{"formula": "Cd6Se4TeS", "sg": "C222", "xc": "LDA", "remark": "doubtful: the gap is so narrow that the bands may be inverted", "average electron effective mass [mₑ]": 0.04}
{"formula": "MgCd2Te2Se", "sg": "P1", "xc": "HSE06", "average electron effective mass [mₑ]": 0.14}
{"formula": "Ca2MgWN4", "sg": "Pmn21", "xc": "r2SCAN", "average electron effective mass [mₑ]": 1.27}
{"formula": "Sn4Se3SC4N4F4", "sg": "Pm", "xc": "rev-vdW-DF2", "average electron effective mass [mₑ]": 0.77}
{"formula": "Y2CI2", "sg": "P-3m1", "case": "sheet, 3 layers", "xc": "MS1", "average electron effective mass [mₑ]": 0.35}
{"formula": "Zr3Pd4Sb2As2", "sg": "I-42m", "xc": "PBEsol", "average electron effective mass [mₑ]": 0.27}
{"formula": "GaS", "sg": "C2/m", "case": "sheet, 2 layers", "xc": "rVV10", "average electron effective mass [mₑ]": 0.28}
{"formula": "Cs2RbAg3As2", "sg": "R-3m", "xc": "OFR2", "average electron effective mass [mₑ]": 0.43}